r2SCAN predicts that Al4Co5Fe (space group P4/mmm, no. 123) has a volume of 11.4 Å³ per atom.

r2SCAN+rVV10 predicts that Bi2TeS5 (space group P21/m) has a shear modulus of 10 GPa and a Young's modulus of 25 GPa.

r2SCAN gives CoGeTa (space group Pnma, no. 62) a shear modulus of 116 GPa and a Young's modulus of 299 GPa.

r2SCAN predicts that h-MnO3Tb has a formation energy of -3.04 eV per atom.

r2SCAN gives CeInNi (space group P-62m, no. 189) a formation energy of -0.48 eV per atom.

HSE06 with spin-orbit coupling predicts that Cu2SiTe3 (space group Cc, no. 9) has an excess of the least direct gap over the band gap by HSE06 with spin-orbit coupling of 0.13 eV and a narrowing of HSE06's band gap by spin-orbit coupling of 0.20 eV.

an optimally tuned hybrid (PBE-based) gives Se4SnSr2 (space group Ama2, no. 40) a tuned share of exact exchange at short range of 34.8 % and a spread of the Wannier function that it's tuned on of 2.43 Å².

HSE06 gives Bi3LaS6 (space group P21/m, no. 11) a computed band gap of 2.00 eV.

HSE06 predicts that Ag2ZnSiSe4 (space group I-4) has a computed least direct gap of 2.01 eV.

r2SCAN predicts that Hf2Ni3Rh3 (space group Pmmm) has a magnetic moment of 0.23 μB per atom.

r2SCAN+rVV10 predicts that monoclinic P4Ru has a formation energy of -0.52 eV per atom.

HSE06+MBD-FI predicts that GeHfTe4 (space group Cmc21, no. 36) (scheme: MBD-FI, parts: layers) has an exfoliation energy in HSE06+MBD-FI of 21.2 meV/Å².

the study of adsorption in HSE06+D4 (starting from r2SCAN's structures) gives a (0001) slab of MnO3Ti-I an adsorption energy of H by HSE06+D4 of 0.84 eV, an adsorption energy of CH3 by HSE06+D4 of 1.24 eV and an adsorption energy of H less that of CH3 by HSE06+D4 of -0.39 eV.

r2SCAN gives Tl2Ti2O5 (space group C2/m) a density of 6.65 g/cm³, an energy above competing phases of 38 meV/atom and a cohesive energy of 5.54 eV/atom.

r2SCAN predicts that Co2Y13 (space group P-1, no. 2) has a shear modulus of 23 GPa and a Young's modulus of 58 GPa.

r2SCAN predicts that a (010) slab of Mo2O6Sc (space group P21/c, no. 14) has a work function of 5.48 eV.

r2SCAN+U predicts that Ba7O36RhTi20 (space group P1, no. 1) has a magnetic moment of 0.05 μB per atom.

DD-r2SCANH with spin-orbit coupling predicts that wurtzite CdTe (space group P63mc, no. 186) has an excess of the least direct gap over the band gap by DD-r2SCANH of 0.00 eV.

r2SCAN predicts that ZnIn2SnO6 (space group R3) has a depth of the self-trapped hole's level of 0.93 eV and a hole self-trapping energy of 0.36 eV.

r2SCAN predicts that a (111) slab of A15 Cr3Si has a work function of 4.21 eV. Experiment gives Cr3Si (phase not stated) a work function of 3.23 eV (1400 K, thermionic emission).

HSE06 gives Ag2CdS3SeSn (space group Pc, no. 7) a magnetic moment of 0.00 μB per atom.

r2SCAN predicts that LaO3Sr2 (space group Immm, no. 71) has a formation energy of -2.94 eV per atom.

r2SCAN gives Mo2Ti2V (space group I4/mmm, no. 139) (remark: the magnetic order is undecided) a largest atomic moment of 0.44 μB, a magnetisation of 0.00 T, a size of the spin polarisation at Fermi level of 0.00 % and a lead of parallel spins over the best other order of -1 meV per magnetic atom.

r2SCAN gives the (201) surface of Mg2MnPd5 (space group Pbam) a work function of 4.35 eV.

r2SCAN predicts that BaGa2Se4 (space group Cccm, no. 66) has a density of 4.77 g/cm³, an energy above competing phases of -38 meV/atom and a cohesive energy of 3.83 eV/atom. In experiments on it, the density is 4.78 g/cm³ (SrAl2Se4 type, directly measured density).

r2SCAN+rVV10, against HSE06's band edges predicts that cadmium at an interstitial site (Cd_i) in Se2W (space group P63/mmc, no. 194) (remark: relaxed again to a volume 9% larger than its try's) has a defect's donor level, below the conduction-band bottom of 0.56 eV and a defect's deepest level, from the nearer band edge of 0.63 eV.

r2SCAN gives the (010) surface of CsTbZnSe3 (space group Cmcm) (remark: 4f levels left out) an ionization energy of 2.97 eV.

r2SCAN, against HSE06's band edges predicts that interstitial N in GeSi3O8 (space group P3221) has a defect's donor level, below the conduction-band bottom of 4.82 eV, a defect's acceptor level, above the valence-band top of 4.30 eV and a defect's deepest level, from the nearer band edge of 2.67 eV.

r2SCAN+rVV10 predicts that CdAlAsTe (space group R3m) has a computed band gap of 0.85 eV.

HSE06 predicts that HgHo2O4 (space group C2/m, no. 12) (remark: 4f levels left out) has a computed band gap of 3.68 eV.

BEEF-vdW, on RPBE's structures gives a (01-12) slab of N2Zr3 (space group R-3c, no. 167) an adsorption energy of O by BEEF-vdW of -3.05 eV.

r2SCAN gives As32Be16Ge8Sn7W (space group P-4, no. 81) (remark: the magnetic order is undecided) a largest atomic moment of 1.06 μB, a magnetisation of 0.02 T and a lead of parallel spins over the best other order of -1 meV per magnetic atom.